Simulation summary

The initial uptake of bis(cyclopentadienyl)nickel with no inhibitor on clean ruthenium (0001) versus OH-terminated amorphous SiO2 (4.1 OH/nm²) (precursor at 10 Pa) was studied in transition-state theory on optB88-vdW//r2SCAN+rVV10 (no better than guessing on published processes) (remark: r2SCAN+rVV10 missed its lab check on sticking probabilities; first steps on ideal surfaces, not a film's selectivity; one patch of a glass that a learned potential made; the slab has a lower form; this approach missed its lab check on selectivity; uptake on Ru(0001) may be too high), where its log10 uptake rate on Ru(0001) minus log10 uptake rate on SiO2 at 150 °C equals 3.7, its log10 uptake rate on Ru(0001) minus log10 uptake rate on SiO2 at 250 °C equals 3.7 and its log10 uptake rate on Ru(0001) minus log10 uptake rate on SiO2 at 350 °C equals 3.7.